First-principles data

## Ga5CuO8 (space group #216), interstitial Cd (Cd_i)
r2SCAN meta-GGA results
remark: with one Cu atom pushed out of its site, with the framework broken
binding energy of one added Cd atom: -2.86 eV